r2SCAN+rVV10 predicts that Mg2HgF6 (P-31m) has a density of 5.37 g/cm³, an energy above competing phases of 43 meV/atom and a cohesive energy of 4.16 eV/atom.
r2SCAN gives NiSc24Se24S23 (P1) a net moment of 0.00 μB per atom.